Simulation summary

PBEsol with the coupling to phonons gives hexagonal Ru₁₂Sc₂P₇ [P-6] a Sommerfeld coefficient γ of 42.85 mJ/(mol K²). rev-vdW-DF2 predicts that trigonal Ho₂CF₂ [P-3m1] has a volume of 14.4 Å³/atom. r²SCAN gives tetragonal PtFeZr₄ [I422] an energy of formation of -0.41 eV/atom. Eliashberg theory (on r²SCAN's linear response, with PBEsol's spin-orbit correction) gives Li2NiSn2 [I41/amd] a Sommerfeld coefficient γ in r2SCAN, with any correction for spin-orbit coupling of 6.19 mJ/(mol K²), a superconducting temperature by anisotropic Eliashberg theory in r2SCAN, with any correction for spin-orbit coupling of 0.0 K, an electron-phonon coupling λ of 0.35, a superconducting temperature by isotropic Eliashberg theory in r2SCAN, with any correction for spin-orbit coupling of 0.0 K, a product of λ and the phonons' mean square energy in r2SCAN, with any correction for spin-orbit coupling of 144 meV² and a logarithmic mean energy of the phonons that couple in r2SCAN, with any correction for spin-orbit coupling of 14.0 meV. r²SCAN+rVV10 gives orthorhombic CdMg₂O₃ [Immm] a shear modulus of 90 GPa and a Young's modulus of 228 GPa. r²SCAN gives orthorhombic Ca₂PF [Pmmn] a net moment of 0.00 μB/atom. r²SCAN gives the (131) surface of Mn2CoB2 [Cmmm] a work function of 4.22 eV. r²SCAN+rVV10 predicts that orthorhombic Sn₂Sr₅P₆ [Pbam] has a net moment of 0.00 μB/atom. Boltzmann equation in the hybrid HSE06 gives hexagonal InTiZrN [P6₃mc] (temperature: 300) a mean width of the phonons, as a share of their frequency, at 300 K by the Boltzmann equation in HSE06 of 0.67 % and a share of the lattice thermal conductivity that is tunnelling between modes at 300 K by the Boltzmann equation in HSE06 of 0.22 %. r²SCAN+U gives Na2CuP2O7 [C2/c] a density of 3.09 g/cm³ and an energy above competing phases of -13 meV/atom. r²SCAN+rVV10 gives tetragonal Ga₂SiS [I-42d] a shear modulus of 41 GPa and a Young's modulus of 103 GPa. r²SCAN, from the optical spectrum predicts that rhombohedral Ti₄C₃N [R-3m] has a plasma energy of the free electrons of 4.45 eV. HSE predicts that rhombohedral Sc₂C₃N₆ [R-3c] has a calculated band gap of 4.67 eV. r²SCAN gives cubic Mn₃GeC [Pm-3m] an energy of formation of -0.10 eV/atom. r²SCAN+rVV10 gives Cu2MgSiSeS3 [Cm] an energy of formation of -0.79 eV/atom. HSE gives NdAl3(BO3)4 [R32] (remark: 4f levels left out) a calculated band gap of 7.16 eV. r²SCAN gives Ba10Bi4O3 [I4/mmm] a bulk modulus of 37 GPa. HSE predicts that trigonal Bi₂CaO₆ [P-31m] (temperature: 300) has a lattice thermal conductivity in its best direction at 300 K by the Boltzmann equation in HSE06 of 8.04 W/(m K), a mean lattice thermal conductivity with one isotope of each element at 300 K by the Boltzmann equation in HSE06 of 6.52 W/(m K), a share of the heat-carrying phonons' scattering that is by four-phonon collisions at 300 K by the Boltzmann equation in HSE06 of 4.6 %, a free path beyond which half of the heat is carried at 300 K by the Boltzmann equation in HSE06 of 34.6 nm, a lattice thermal conductivity along a at 300 K by the Boltzmann equation in HSE06 of 8.04 W/(m K) and a lattice thermal conductivity along b at 300 K by the Boltzmann equation in HSE06 of 8.04 W/(m K). phonons alone in r²SCAN, at 300 K predicts that cubic BiBa₃O [Pm-3m] has a mean free path of electrons at 300 K in r2SCAN of 5.5 nm. r²SCAN predicts that the (100) surface of Fe4Ge [I4/m] has a surface energy of 1.92 J/m2. r²SCAN gives orthorhombic Ga₅Co₃Sc₂ [Ibam] a largest atomic moment of 0.87 μB, a magnetisation of 0.00 T, a size of the spin polarisation at Fermi level of 0.00 % and a lead of parallel spins over the best other order of -5 meV per magnetic atom. r²SCAN+rVV10 gives orthorhombic Ga₅N₃S₃ [Pmm2] a shear modulus of 68 GPa and a Young's modulus of 170 GPa. r²SCAN predicts that hexagonal HgTi₂N [P6₃/mmc] has a calculated band gap of 0.00 eV. r²SCAN gives tetragonal TaBiO₄ [I4₁/amd] an electronic permittivity by r2SCAN of 4.62. Boltzmann equation in r²SCAN gives beta-NaFeO2-type SnMgN₂ a share of the lattice thermal conductivity that is tunnelling between modes at 300 K by the Boltzmann equation in r2SCAN of 0.21 %, a ratio of the best direction's lattice thermal conductivity to the worst's at 300 K by the Boltzmann equation in r2SCAN of 1.10, a lattice thermal conductivity in its worst direction at 300 K by the Boltzmann equation in r2SCAN of 43.35 W/(m K), a mean width of the phonons, as a share of their frequency, at 300 K by the Boltzmann equation in r2SCAN of 0.36 % and a mean lattice thermal conductivity at 300 K by the Boltzmann equation in r2SCAN of 44.95 W/(m K). r²SCAN+rVV10 predicts that tetragonal Ag₃Te₂ [P-42₁m] has a density of 7.55 g/cm³, an energy above competing phases of 37 meV/atom, a cohesive energy of 2.94 eV/atom and a states at Fermi level of 0.74 per eV per atom. r²SCAN gives orthorhombic GaHf₃O [Cmcm] a net moment of 0.00 μB/atom. Boltzmann equation in r²SCAN gives rhombohedral CdRb₄Br₆ [R-3c] a mean width of the phonons, as a share of their frequency, at 300 K by the Boltzmann equation in r2SCAN of 7.41 %. HSE predicts that monoclinic ordered BeGeSb₁.₅P₀.₅ [C2] (carriers: both) has a least vertical distance from the electrons' band to the next, near its edge, in HSE06, up to 5 eV of 0.05 eV, a hole mass in HSE06, in the lightest direction of 0.10 mₑ, a hole mass in HSE06, in the heaviest direction of 0.88 mₑ, an assured density-of-states mass of the holes in HSE06 of 0.25 mₑ, a complexity factor of the holes in HSE06 of 1.3 and an assured complexity factor of the holes in HSE06 of 1.3. perturbation theory (r²SCAN) gives orthorhombic InZn₂PN₄ [Pmn2₁] an electronic permittivity, as AMSET was given it of 5.4. HSE predicts that tetragonal Sn₂InBr₅ [I4/mcm] (remark: or more) has an electron mass in HSE06, in the heaviest direction of 50 mₑ. r²SCAN+U predicts that tetragonal Hf₂Fe₂Ca₃SiO₁₂ [I4₁/acd] has an energy of formation of -3.15 eV/atom.